First-principles data

Formula; Space group; Case; Functional; Result
Al2Au2Ag7; C2/m; -; r²SCAN; "Vzz(Au) -17.3 ×10²¹ V/m²; asymmetry parameter of the electric field gradient at Au 0.51; absolute value of eQV_zz/h at the gold nucleus 228 MHz; highest-frequency Au NQR line 119 MHz"
AgLa2Si2; C2/m; -; r²SCAN; "nearest-neighbour Si–Si distance 2.37 angstrom; Ag–Si nearest-neighbor distance 2.57 angstrom; La–Si nearest-neighbor distance 3.13 angstrom; La–Ag nearest-neighbor distance 3.24 angstrom"
Fe2HgCsCl8; C2; -; HSE; "magnitude of the largest Fe magnetic moment within atomic spheres 4.05 Bohr magnetons; magnitude of the largest Cl magnetic moment within atomic spheres 0.18 Bohr magnetons"
SnHgAg2Se2S2; Fmm2; mobile holes (h⁺); HSE06+SOC; "(S²σ/τ)_max at T = 300 K 16 ×10¹⁰ W/(m K² s); (S²σ/τ)_max at T = 600 K 42 ×10¹⁰ W/(m K² s); (S²σ/τ)_max at T = 900 K 66 ×10¹⁰ W/(m K² s)"
CuAu-type BiNa; -; -; r2SCAN+rVV10; visible transmittance T_vis at a film thickness of 10 nm 53 %
Zn4B6O13; I-43m; at 300 K; r²SCAN; "frequency below which phonons contribute 50% of κL 71 1/cm; frequency below which phonons contribute 90% of κL 148 1/cm"
rhombohedral AlBiO3; R3c; Al-site vacancy (VAl); r2SCAN with HSE06 band edges; "(1+/3−) level relative to the valence band maximum 0.96 eV; (1+/3−) level's depth below the conduction band minimum 3.18 eV"
MnCaN2; Pnma; -; r²SCAN; "Néel temperature 386 K; magnetic ordering temperature in the mean-field approximation 763 K; paramagnetic Curie–Weiss temperature 79 K; bandwidth of the spin-wave dispersion 352 meV; maximum spin wave speed c_max 40 km/s; minimum spin-wave velocity 28 km/s"